DFT results

According to DFT (r2SCAN), nitrogen incorporated on the carbon sublattice (NC) (next to 3 Si and 1 Ta) in TaSiC2 (space group P63mc, hexagonal) (25% N doping) has an electronic DOS in a window of about ±0.4 eV centered on the Fermi energy of 0.478 states/eV per atom.
At the DFT (r2SCAN) level, Fe3Ir4In (space group Pmmm, orthorhombic) shows an electronic DOS in a window of about ±0.4 eV centered on the Fermi energy of 0.509 states/eV per atom, a spin polarization ratio near the Fermi energy of -55.48 % and a largest local spin magnetic moment μ_spin of 3.397 μ_B.
At the optB88-vdW level, a neutral nitrogen-site vacancy (VN) (next to 3 Ti and 3 Zr) in ZrTi2N3 (space group P-3m1, trigonal) (24 atoms/cell) shows an electronic DOS in a window of about ±0.4 eV centered on the Fermi energy of 0.418 states/eV per atom.
According to DFT (LDA), tantalum incorporated on the tungsten sublattice (TaW) in WGeSi (space group I4mm, tetragonal) (11.1% Ta doping) has an electronic DOS in a window of about ±0.4 eV centered on the Fermi energy of 0.222 states/eV per atom.
At the PBE+rVV10L level, gallium incorporated on the silicon sublattice (GaSi) (site 1 of 2) in NbTi3Si2Ge2 (space group Pm, monoclinic) (1 out of 8) shows an electronic DOS in a window of about ±0.4 eV centered on the Fermi energy of 0.614 states/eV per atom.
At the DFT (LDA) level, gallium incorporated on the silicon sublattice (GaSi) (site 4 of 9) in Sn5Si9 (space group Cm, monoclinic) (1 out of 27) shows an electronic DOS in a window of about ±0.4 eV centered on the Fermi energy of 0.094 states/eV per atom.
According to DFT-PBEsol, a neutral titanium-site vacancy (VTi) in LaTiGe2 (space group Cmcm, orthorhombic) (32 atoms/cell) has an electronic DOS in a window of about ±0.4 eV centered on the Fermi energy of 0.702 states/eV per atom.
At the DFT-PBEsol level, hafnium incorporated on the titanium sublattice (HfTi) (next to 3 S and 3 Se) in Ti3SeS2 (space group Cm, monoclinic) (1 out of 18) shows an electronic DOS in a window of about ±0.4 eV centered on the Fermi energy of 0.321 states/eV per atom.
According to revPBE, Mo has an electronic DOS in a window of about ±0.4 eV centered on the Fermi energy of 0.653 states/eV per atom.
According to r2SCAN+SOC, hafnium incorporated on the zirconium sublattice (HfZr) (site 1 of 2) in Zr3TiN4 (space group P4/mmm, tetragonal) (+0.75% (001) epitaxial strain, dopant fraction 1/12) has an electronic DOS in a window of about ±0.4 eV centered on the Fermi energy of 0.382 states/eV per atom.
According to SCC-DFTB (tight binding), a neutral lattice vacancy (VAg) (site 2 of 2) in Ag (space group C2/m, monoclinic) (27 atoms/cell) has an electronic DOS in a window of about ±0.4 eV centered on the Fermi energy of 0.330 states/eV per atom.
According to DFT-PBEsol, Hf4Sn3 (space group P6/mmm, hexagonal) has an electronic DOS in a window of about ±0.4 eV centered on the Fermi energy of 0.614 states/eV per atom.